Computed values

1. rhombohedral PtAgBi6(11-20) (R-3), 10.5-Å-thick slab: HSE06 work function 4.16 eV
2. Hf3N (P6322), (11-20) surface, 5.5 Å film: optPBE-vdW work function 3.66 eV